Calculated properties

According to r2SCAN+rVV10, the etch step (*O)3SiF + MeOH(g) → (*O)2SiF(OCH3) + *OH (MeOH breaking the Si-O back bond) on hydroxylated α-cristobalite SiO₂(101) (4.9 OH/nm², single silanols) (1.63 nm² cell) (remark: not checked against measurements) has a ΔE_ads prior to reaction (< 0 when bound) of -0.76 eV, an energy of the product state with respect to the non-interacting reactants of 0.34 eV and a net energy change from non-interacting reactants to product at the preferred site among those tested of -0.23 eV. At the RPBE//r2SCAN+rVV10 level, the etch step (*Si)2(*SiF)Si• + CH3Cl(g) → (*Si)2(*SiF)SiCl + CH3(g) (the dangling bond taking Cl from CH3Cl) on Si(100)-(2×1):F with one F per dimer atom (1.18 nm² cell) (remark: not checked against measurements) shows a ΔE_ads prior to reaction (< 0 when bound) of 0.22 eV, a relative energy of the separated products (separated reactants = 0) of -0.18 eV, a reaction energy before product desorption (relative to isolated reactants) of -0.14 eV and a desorption energy E_des of the volatile product of -0.04 eV. According to RPBE//r2SCAN+rVV10, the reaction Ge2H6(g) + H* → GeH3* + GeH4(g) (exchange with a surface group; the molecule's Ge atom gives one of its own H atoms to the leaving group, and takes the surface's) at a surface Si atom on Si₀.₅Ge₀.₅(001) 2×1, H-covered, strained to Si, −2.0% (2.36 nm² cell) (remark: not checked against measurements; one random arrangement of the alloy) has an adsorption energy of the reactant before it reacts (negative values mean binding) of 0.38 eV, a reaction energy after desorption of the gaseous product, relative to the separated reactants of 0.03 eV, an energy of the adsorbed products relative to the separated reactants, before desorption of 0.15 eV and a desorption energy of the gas-phase product of -0.12 eV. At the HSE06-D3(BJ)//r2SCAN+rVV10 with a CCSD(T) cluster correction level, the etch step (*N)2(*NH)SiF + HF(g) → (*N)2SiF2···*NH2 (HF adding across the Si-N back bond (to *NH)) on β-Si3N4(0001) with 6.0 OH and 6.0 NH per nm² (1.50 nm² cell) (remark: not checked against measurements; the surface is metastable, as it has a lower form) shows a ΔE_ads prior to reaction (< 0 when bound) of -0.35 eV and an energy of the product state with respect to the non-interacting reactants of 0.45 eV.